Ti2GeC [R3m] by HSE12s → DOS within ~0.2 eV of E_F 0.329 states/eV per atom, average electron speed at the Fermi level 6.151 10⁵ m/s
HfRuGa5 [P4/mmm] by PBEsol → DOS within ~0.2 eV of E_F 0.369 states/eV per atom, shear modulus (VRH average) 49.12 GPa, E_VRH 130.0 GPa, stiffness matrix element C11 199.1 GPa, stiffness matrix element C12 55.94 GPa, stiffness matrix element C13 99.89 GPa
TiTa2VC2 [Pm] by r2SCAN+SOC → DOS within ~0.2 eV of E_F 0.386 states/eV per atom
Pd2Ni [I4/mmm] by PBEsol+SOC → DOS within ~0.2 eV of E_F 1.548 states/eV per atom, highest spin magnetic moment among all atomic sites 0.853 μ_B, highest atom-resolved orbital moment m_L in absolute value 0.077 μ_B
WNbGe2 [P-6m2] by optB88-vdW → DOS within ~0.2 eV of E_F 0.611 states/eV per atom, average electron speed at the Fermi level 3.806 10⁵ m/s
V5Fe [Cmmm] by SCAN+rVV10 → DOS within ~0.2 eV of E_F 0.898 states/eV per atom
kotulskite (PdTe) [P63/mmc], +1.2% uniaxial strain along [1-100] by r2SCAN → DOS within ~0.2 eV of E_F 0.513 states/eV per atom, average electron speed at the Fermi level 5.762 10⁵ m/s, E_strained − E_unstrained 0.476 meV per atom, uniaxial tensile stress (negative in compression) 0.624 GPa
Mo2Si [P-62m] by HSE06 → DOS within ~0.2 eV of E_F 0.417 states/eV per atom